Simulation summary

We ran DFT (r2SCAN) on the Ca-La-Ag compound CaLaAg2 (P4/mmm) and found that its imaginary dielectric function ε2 (interband only) at 3 eV is 7.1 and its imaginary dielectric function ε2 (interband only) at 5 eV is 4.8.